Simulation summary

Q: What does HSE06 give for the (100) surface of LaPd2SbP in P4/nmm (6.7 Å film)?
A: The computed E$_{gap}$ is 0.00 eV.

Task: estimate the SCAN result for perovskite YGaO$_3$.
Answer: computed E$_{gap}$ 4.67 eV

Q: What does AM05 give for a S1 Sc1 Zr1(100) slab in P4/nmm, No. 129 (thickness t = 5.4 Å)?
A: The computed E$_{gap}$ is 0.00 eV.

Task: estimate the HSE06 result for an Al2 Pt5 Y1(100) slab in I4/mmm, No. 139 (thickness t = 8.1 Å).
Answer: computed E$_{gap}$ 0.00 eV

Task: estimate the mBEEF result for monoclinic HfO$_2$ in P2$_1$/c, No. 14.
Answer: computed E$_{gap}$ 4.60 eV
Experiment gives it a band gap of 5.7 eV (monoclinic).

Task: estimate the HSE06 result for a Ge1 Zr1(110) slab in Pnma, No. 62 (thickness t = 3.4 Å).
Answer: computed E$_{gap}$ 0.00 eV
In experiments on bulk Ge1 Zr1 (Pnma), the band gap is 0 eV (metallic, no gap).

Task: estimate the r2SCAN result for an As1 Ca1 N1 Ni1(100) slab in P4/nmm, No. 129 (thickness t = 7.3 Å).
Answer: computed E$_{gap}$ 0.00 eV

Q: What does PBEsol give for a Ba3 Cl2 Sn1(100) slab in Immm, No. 71 (thickness t = 9.5 Å)?
A: The computed E$_{gap}$ is 0.00 eV.

Q: What does r2SCAN give for an In1 Sc2 Zr1(100) slab in I4/mmm, No. 139 (thickness t = 6.6 Å)?
A: The computed E$_{gap}$ is 0.00 eV.

Q: What does r2SCAN+rVV10 give for an O4 V1 W1(100) slab in Pmn2$_1$, No. 31 (thickness t = 4.2 Å)?
A: The computed E$_{gap}$ is 0.00 eV.

Task: estimate the WC result for Pt3 Rh1 in Pm$\bar{3}$m, No. 221.
Answer: computed E$_{gap}$ 0.00 eV

Task: estimate the PBEsol result for CdHgSe2 in C2/c.
Answer: computed E$_{gap}$ 0.89 eV

Task: estimate the HSE06+D3 result for a nanosheet of Hf2 S4 Se2 Sn1 in Cm, No. 8 (1-layer slab).
Answer: computed E$_{gap}$ 1.51 eV

Q: What does optPBE-vdW give for an Ir3 Sn4(10$\bar{1}$1) slab in R$\bar{3}$m, No. 166 (thickness t = 7.1 Å)?
A: The computed E$_{gap}$ is 0.00 eV.

Task: estimate the PBEsol result for a Bi1 Br1 Mn1 Se2(001) slab in Pnma, No. 62 (thickness t = 12.7 Å) (remark: not the ground state).
Answer: computed E$_{gap}$ 0.00 eV

Q: What does HSE06 give for an O6 Pt1 Sr2 Ti1(100) slab in I4/m, No. 87 (thickness t = 5.5 Å)?
A: The computed E$_{gap}$ is 2.17 eV.